1. gaseous La(tBu)Cl2, name: (tert-butyl)dichlorolanthanum: binary-encounter-Bethe (BEB) theory on Hartree-Fock orbitals with an ωB97M-V threshold (remark: not checked against measurements; Hartree-Fock's electronic state may differ from DFT's) maximum total electron-impact ionization cross section 22.2 Å², electron energy at the peak of the ionisation cross section 70 eV
2. amorphous In-Ga-O with In:Ga = 1:1, O atom (neighbours Ga at 1.89 Å (which has 5 O), In at 2.13 Å (5 O), In at 2.21 Å (6 O); 2.94 Å from the defect) at an O vacancy (charge +1; the missing O was bonded to 3 In and 1 Ga; nearest metals Ga at 1.8 Å, In at 2.3 Å, In at 2.6 Å, In at 2.7 Å and Ga at 3.6 Å): LAK on r²SCAN geometries (remark: not checked against measurements; a learned potential made the glass; this form is never the stable one in HSE06) A_iso(¹⁷O) -56.7 MHz, smallest-magnitude principal value of the ¹⁷O hyperfine tensor -46.3 MHz, intermediate-magnitude ¹⁷O A-tensor principal component -47.0 MHz, oxygen-17 principal hyperfine parameter A of largest magnitude -76.7 MHz
3. polar o-HfO2 with 18.8% of the cations replaced by Ga and 4.69% of the O sites left vacant as compensation, σ = 0, Hf26Ga6O61 SQS (one configuration), monodomain, direction 1 = longest axis, direction 3 = +P defined from the fluorite structure: LDA (remark: not checked against measurements) stiffness tensor element c44 77 GPa, stiffness tensor element c55 57 GPa, stiffness tensor element c66 97 GPa
4. bare rutile TiO2(110), reaction HfCl4 → HfCl3* + Cl* (dissociative adsorption), surface supercell of 1.15 nm²: r²SCAN+rVV10 (remark: not checked against measurements; sensitive to the slab's thickness) pre-reaction adsorption energy, negative when bound -2.22 eV, overall reaction energy, from the separated reactants to the product -1.85 eV, E(product, best site found) − E(separated reactants) -3.15 eV
5. wz-AlN with a cation-site La concentration of 16.7%, (0001)-oriented film at +1% epitaxial strain, biaxial, one Al40La8N48 special quasirandom structure, uniform switching through the hexagonal layered (h-BN-type) phase: LDA (remark: the same calculation in r2SCAN+rVV10 missed its lab check; real films switch at far lower fields) ideal coercive field from the steepest point of the switching energy profile, forward 34.2 MV/cm, homogeneous-switching coercive field from the path's steepest slope, backward 32.4 MV/cm
6. H-terminated Si0.5Ge0.5(100)-(2×1) (one H per dimer atom) after addition of 0.8 HF per nm², recoil ejection of SiHF from the surface, individual trajectory after a 7.019 eV surface-normal kick toward the vacuum on SiHF as a whole, linked to the slab by 2 Si–Si bonds, its Si located 1.47 Å below the uppermost atom, 1.22 nm² cell at 0 K: r²SCAN molecular dynamics spin magnetic moment within the atom-centered spheres of the SiHF at 151.3 fs into the trajectory 0.00 μB
7. AlN (aluminum nitride), silver replacing aluminum (Ag_{Al}): r²SCAN with HSE06 band edges (remark: such peaks were too low in GaN) Eem (radiative e⁻ capture, initial charge -1) 2.24 eV
8. amorphous In-Ga-Zn oxide (In:Ga:Zn = 2:1:1), O atom (neighbours Ga at 1.91 Å (which has 4 O), Zn at 1.99 Å (4 O), Zn at 2.09 Å (4 O), In at 2.24 Å (5 O); 2.89 Å from the defect) at an O vacancy (charge +1; the missing O was bonded to 2 In and 2 Zn; nearest metals Zn at 2.2 Å, In at 2.2 Å, In at 2.3 Å, Zn at 2.5 Å and Zn at 3.5 Å): r2SCAN (remark: a learned potential made the glass; it may ionize in a larger cell; this form is never the stable one in HSE06) site-projected s spin magnetisation (PAW sphere) 0.006 electrons, on-site p spin magnetisation within the PAW radius 0.031 electrons